SnGe3Si2N8 in R3m, rhombohedral by PET-OMat-S (machine-learned potential) → minimum optical phonon frequency ω_min at the Γ point (imaginary modes negative) 141.4 cm-1, average lattice thermal conductivity at 300 K 17.59 W/m-K, κph(300 K) perpendicular to the c axis 16.21 W/m-K, c-axis κ_lat at 300 K 20.34 W/m-K, isotropic average of the lattice thermal conductivity tensor at 300 K in the absence of isotopic disorder 18.48 W/m-K
Cs3F2Br in P-3m1, trigonal, -3% biaxial strain in the (10-10) plane by r2SCAN meta-GGA → minimum optical phonon frequency ω_min at the Γ point (imaginary modes negative) 42.98 cm-1, average high-frequency dielectric constant 2.469, n_avg (long-wavelength limit, mean over directions) 1.571
BaSb in P-62m, hexagonal by r2SCAN meta-GGA → minimum optical phonon frequency ω_min at the Γ point (imaginary modes negative) 57.92 cm-1, average lattice thermal conductivity at 300 K 1.996 W/m-K, κph(300 K) perpendicular to the c axis 2.050 W/m-K, c-axis κ_lat at 300 K 1.887 W/m-K, isotropic average of the lattice thermal conductivity tensor at 300 K in the absence of isotopic disorder 2.001 W/m-K
MnCo3Ga4 in P4/mmm, tetragonal by HISS (remark: doubtful) → minimum optical phonon frequency ω_min at the Γ point (imaginary modes negative) -103.5 cm-1
Na2InGaS4 in I-4, tetragonal by DFT (PBEsol) → minimum optical phonon frequency ω_min at the Γ point (imaginary modes negative) 82.53 cm-1, average high-frequency dielectric constant 4.691, n_avg (long-wavelength limit, mean over directions) 2.166, extraordinary minus ordinary refractive index 0.015
Fe2IrZn in P4/mmm, tetragonal by HSE06 hybrid DFT → minimum optical phonon frequency ω_min at the Γ point (imaginary modes negative) 133.8 cm-1
Mg3RhGa2 in Immm, orthorhombic by HSE06 hybrid DFT (remark: doubtful: it relaxed to a cell whose proportions differ from the given one's by over 8%) → minimum optical phonon frequency ω_min at the Γ point (imaginary modes negative) 72.73 cm-1
Cd6HgSe3Te4 in R3m, rhombohedral by r2SCAN meta-GGA → minimum optical phonon frequency ω_min at the Γ point (imaginary modes negative) 15.09 cm-1
V5Pt in Cmmm, orthorhombic by HSE06 hybrid DFT → minimum optical phonon frequency ω_min at the Γ point (imaginary modes negative) 153.3 cm-1
BaMg4O5 in C2/m, monoclinic by PET-OMAD-S (machine-learned potential) → minimum optical phonon frequency ω_min at the Γ point (imaginary modes negative) 78.58 cm-1
CaSn2Se3 in Immm, orthorhombic, +1.5% shear strain between [001] and [010] by DFT (PBEsol) → minimum optical phonon frequency ω_min at the Γ point (imaginary modes negative) 57.67 cm-1
L12 Ni3Ge, -0.8% uniaxial strain along [111] by r2SCAN meta-GGA → minimum optical phonon frequency ω_min at the Γ point (imaginary modes negative) 169.9 cm-1